First-principles data

| Crystal | Space group | Theory | Formation energy per atom [eV/atom] |
|---|---|---|---|
| YScNb2O8 | P2 | r²SCAN | -3.44 |